Computed values

Q: What does DFT-PBEsol give for a single Mn adatom on bare GaAs(110) (remark: the same calculation in r2SCAN+rVV10 missed its lab check on barriers)?
A: The E_a for hopping along the fast-diffusion direction is 0.358 eV and the adatom migration barrier for hopping in the second most favourable direction is 1.187 eV.